DFT results

We ran r2SCANh on SnSr2O4 [Cmce] and found that its mean atomic volume is 15 A^3/atom.
When the (20-1) In2Ag2SeS3 surface [C2] is calculated with r2SCAN+rVV10, the surface formation energy is 0.5 J m⁻².
When NaNi7Mo8O32 [P1] is calculated with r2SCAN, the mean atomic volume is 11 A^3/atom.
We ran r2SCAN on Ir8Zn4GaSi3 [P4/mmm] and found that its formation energy from the elements is -0.5 eV per atom.
We ran r2SCAN on the (201) Lu2CaO4 surface [Pnma] (remark: may be polar) and found that its surface formation energy is 1.4 J m⁻².
When Ba3NbVO9 [P1] is calculated with r2SCAN, the magnetic moment is 0.0 Bohr magnetons per atom.
We ran r2SCAN+U+rVV10 on Cu13O7 [C2/m] and found that its magnetic moment is 0.0 Bohr magnetons per atom.
We ran r2SCAN on PbGe24Si11O72 [P2] and found that its volumetric mass density is 3.46 g/cc, its E_compound − E_competing phases is 87 meV per atom and its E_coh is 5.33 eV per atom.
We ran HSE06 on BeCu2SiSe2S2 [C2] and found that its formation energy from the elements is -0.7 eV per atom.
When the neutral sulfur vacancy in Pd3K2S4 [Fmmm] is calculated with r2SCAN, the change in net magnetic moment per vacancy is 0.00 Bohr magnetons.
When Sr2ScRhO6 [P21/c] is calculated with r2SCAN, the magnetic moment is 0.2 Bohr magnetons per atom.
We ran r2SCAN+rVV10 on Pt21As8 [Fm-3m] and found that its mean atomic volume is 16 A^3/atom.
We ran r2SCAN on ilmenite SnCdO3 and found that its volumetric mass density is 7.12 g/cc, its E_compound − E_competing phases is 0 meV per atom and its E_coh is 4.18 eV per atom. Measurements on SnCdO3 (perovskite type, Pnma) find a density of 7.615 g/cm³ (X-ray cell volume).
When Cs2S4O13 [P-1] is calculated with r2SCAN+rVV10, the formation energy from the elements is -1.6 eV per atom.
When AlInCu2Se3S [P1] is calculated with r2SCAN, the mean atomic volume is 22 A^3/atom.
When RhCo8 [I4/mmm] is calculated with r2SCAN, the magnetic moment is 1.8 Bohr magnetons per atom.